Calculated properties

- the product complex of the gas-phase ligand exchange InCl3 + Si2H6 → InHCl2 + SiH3SiH2Cl, singlet: ωB97X-D3(BJ) d(In–Cl) for the bond broken by the reaction 2.69 angstrom, In-Cl Mayer bond order (bond broken by the reaction) 0.31, d(Si–H) for the bond broken by the reaction 4.92 angstrom, Si-H Mayer bond order (bond broken by the reaction) 0.00, In-H internuclear distance for the bond formed in going from reactants to products 1.69 angstrom, In-H MBO (bond formed on reaction) 0.95
- surface reaction (CH3)3CNH2(ads) → CH3C(CH2)(CH3)NH2(ads) + H(ads) on Ru(0001) precovered with 1.9 ethylcyclopentadienyl groups per nm², slab area 1.59 × 10⁻¹⁴ cm² per cell: harmonic transition-state theory on rev-vdW-DF2 (remark: this method missed its lab check on clean surfaces' barriers; any barrier to entering the layer is left out; may be too fast, as any rise to the separated fragments isn't counted) log10 of the reactive uptake coefficient at 300 °C, excluding site blocking by the layer -0.7
- 4H-SiC, Zn_i: DD-RSH-CAM (remark: a further charge may be stable; a lower state may be missing; this method missed its lab check) max. stable charge state q 2 e, lower limit of the stable charge states 0.00 e
- single interstitial Mo atom in a-TiO2, q = +6, cell-to-cell mean: r2SCAN meta-GGA (remark: a learned potential made the glass; a saddle is unconfirmed) Q_Bader(Mo) at the saddle point of the migration path 2.75 e, M_tot (migration transition state) 0 μ_B, nearest-neighbor distance of Mo at the transition state of migration 1.74 angstrom, host strain energy at the saddle point of the hop 15.21 eV